D022 VNi3 (space group I4/mmm), (100) surface, 7.0 Å film
functional: PBEsol
mean distance to the nearest neighbour: 2.393 Å
distance between the film's outermost nuclei: 5.203 Å
shortest distance between two atoms: 2.372 Å

2H-TaS2, two-dimensional (2D) nanosheet, 3 layers
functional: PBE+D3(BJ)
mean distance to the nearest neighbour: 2.470 Å
height between the outermost atoms: 15.20 Å
mean spacing of the layers: 6.027 Å

(100)-oriented Nb3CN2 surface (space group C2/m), 9.4 Å film
functional: PBEsol
mean distance to the nearest neighbour: 2.101 Å
distance between the film's outermost nuclei: 7.921 Å
shortest distance between two atoms: 2.042 Å

(100)-oriented IrSbTe surface (space group Pca2_1), 9.6 Å film
functional: PBEsol
mean distance to the nearest neighbour: 2.575 Å
distance between the film's outermost nuclei: 7.960 Å
shortest distance between two atoms: 2.530 Å

calcium carbide (CaC2) (space group I4/mmm), (001) surface plane, 15.8 Å film
functional: r²SCAN
mean distance to the nearest neighbour: 1.686 Å
distance between the film's outermost nuclei: 13.97 Å
shortest distance between two atoms: 1.251 Å

ThGeO4 (space group I41/amd), (110) surface, 12.8 Å film
functional: r²SCAN
mean distance to the nearest neighbour: 1.855 Å
distance between the film's outermost nuclei: 12.18 Å
shortest distance between two atoms: 1.750 Å

(101)-oriented InTe-I surface, 5.5 Å film
functional: PBE
mean distance to the nearest neighbour: 2.946 Å
distance between the film's outermost nuclei: 3.108 Å
shortest distance between two atoms: 2.844 Å

chalcopyrite AgInS2 (space group I-42d), (110) surface, 8.4 Å film
functional: r²SCAN
mean distance to the nearest neighbour: 2.441 Å
distance between the film's outermost nuclei: 7.155 Å
shortest distance between two atoms: 2.365 Å

strontium copper antimonide (SrCuSb) (space group P6_3/mmc), (11-20) surface plane, 4.5 Å film
functional: PBEsol
mean distance to the nearest neighbour: 2.665 Å
distance between the film's outermost nuclei: 2.535 Å
shortest distance between two atoms: 2.493 Å

(10-10)-oriented intermetallic Mn3Ir surface (space group P6_3/mmc), 8.9 Å film
functional: PBE
remark: doubtful
mean distance to the nearest neighbour: 2.406 Å
distance between the film's outermost nuclei: 7.335 Å
shortest distance between two atoms: 2.341 Å

(100)-oriented intermetallic CoFe surface (space group Cmmm), 6.9 Å film
functional: PBEsol
mean distance to the nearest neighbour: 2.363 Å
distance between the film's outermost nuclei: 5.509 Å
shortest distance between two atoms: 2.340 Å

(100)-oriented Al3P2As surface (space group Pmn2_1), 9.9 Å film
functional: PBE
mean distance to the nearest neighbour: 2.374 Å
distance between the film's outermost nuclei: 8.529 Å
shortest distance between two atoms: 2.331 Å